First-principles data

## the gas-phase silylation Co(CH2CHCH2)(CO)3 + Si2H6 → Co(SiH3)(CO)3 + SiH3CH2CHCH2
PBE0-D3(BJ)//ωB97X-D3(BJ) results
remark: not checked against measurements
molar reaction enthalpy Δ_rH at T = 298 K: 35.1 kJ mol⁻¹